Crystal & System & Functional & Remark & Result \\
\hline
cleavage of the In–N bond by HF in water for the In(OH)$_2$(H$_2$O)-NHIn(OH)$_2$(H$_2$O) cluster model of InN & explicit solvation by 3 further H2O, 1 mol dm⁻³ etchant, mechanism in which the metal first coordinates the new ligand & ωB97M-V/C-PCM//B3LYP-D4 & this method missed its lab check; includes the metal's uptake of water; the metal may hold too few waters; forms with a further bridge, which can be much lower, were left out & Gibbs energy of the reactant complex relative to the separated reactants (25 °C) -66.5 kJ/mol; Gibbs energy of the first transition state relative to the separated reactants (In-F forms, 25 °C) -41.8 kJ/mol; Gibbs energy of the intermediate relative to the separated reactants (with the bond whole and a new group other than water on the metal, 25 °C) -84.9 kJ/mol; Gibbs energy of the second transition state relative to the separated reactants (In-N breaks and H transfer, 25 °C) -1.7 kJ/mol; Gibbs energy of the product complex relative to the separated reactants (25 °C) -64.5 kJ/mol \\
gas-phase dissociative ionization e⁻ + Ir(CO)(CNMe) → Ir(CNMe)⁺ + CO + 2 e⁻ & CNMe: methyl isocyanide & r2SCAN-D4//ωB97X-D3(BJ) & not checked against measurements & thermochemical threshold energy at 0 K 10.01 eV \\
*MoO(NH)(OH)Cl → *MoO(OH)Cl + *NH on β-Mo$_2$N(001) (Mo/N-terminated) & - & optB88-vdW//rev-vdW-DF2 & the same calculation in rev-vdW-DF2 missed its lab check & activation barrier from the adsorbed reactant 1.40 eV \\
gas-phase dissociative ionization e⁻ + (SiMe2OMe)2O → CH3OSi(CH3)2OSi(CH3)2OCH2⁺ (rearranged) + H + 2 e⁻ & parent molecule: 1,3-dimethoxytetramethyldisiloxane & B2GP-PLYP-D3(BJ)//ωB97X-D3(BJ) & not checked against measurements & thermochemical threshold energy at 0 K 9.74 eV \\